Calculated properties

nitrogen substituting for oxygen in amorphous InGaZnO4 with a low density of 4.75 g/cm³, at an O site originally bonded to Ga at 1.84 Å, In at 2.04 Å, In at 2.11 Å
functional: HSE06
remark: a learned potential made the glass; not checked against measurements, and a related check on crystals missed; the RPA puts such levels lower in energy; one site in one model
E_CBM - E(+1/−1): 1.14 eV